| Crystal | Symmetry | Method | Mean Bader charge on iron atoms [e] | Mean Bader charge on cobalt atoms [e] | Mean Bader charge on nickel atoms [e] | Mean Bader charge on gallium atoms [e] | Mean Bader charge on aluminum atoms [e] |
|---|---|---|---|---|---|---|---|
| tetragonal Al1 Co2 Fe2 Ga1 Ni2 | P-4m2 | r²SCAN | 0.36 | -0.58 | -0.79 | 0.19 | 1.83 |